Formula	Space group	Theory	Formation energy from the elements [eV per atom]
Ni<sub>4</sub>SiP<sub>7</sub>	R3, No. 146	r2SCAN	-0.35
MgAu<sub>2</sub>O<sub>4</sub>	P2<sub>1</sub>/c, No. 14	r2SCAN	-0.97
ZrTiB<sub>4</sub>	P6/mmm, No. 191	r2SCAN	-1.07
AlNb<sub>2</sub>O<sub>6</sub>	P4<sub>2</sub>/mnm, No. 136	r2SCAN	-2.96
AgScS2	I41md	r2SCAN+rVV10	-1.39
Li<sub>2</sub>HfWN<sub>4</sub>	Pc, No. 7	r2SCAN	-1.14
Ca<sub>10</sub>Se<sub>3</sub>F<sub>16</sub>	Pmm2, No. 25	r2SCAN	-3.79
BeSn<sub>2</sub>O<sub>5</sub>	Cmcm, No. 63	HSE06	-1.81
LaO(O<sub>2</sub>)	Pmmn, No. 59	r2SCAN+rVV10	-2.34
HfTi5N4	C2/m	r2SCAN	-1.60
Mo<sub>4</sub>Al<sub>3</sub>Ge<sub>5</sub>	P1, No. 1	revTPSS	-0.34
AgAlGeO4	I-4	r2SCAN+rVV10	-1.99
Hf<sub>2</sub>GeO<sub>6</sub>	P4<sub>2</sub>/mnm, No. 136	HSE06	-2.91
MoH<sub>2</sub>	Fm-3m, No. 225	r2SCAN	0.07
Li<sub>2</sub>Zr<sub>7</sub>S<sub>9</sub>	P-6m2, No. 187	r2SCAN	-1.81
MgBeS<sub>2</sub>	Pna2<sub>1</sub>, No. 33	r2SCAN	-1.40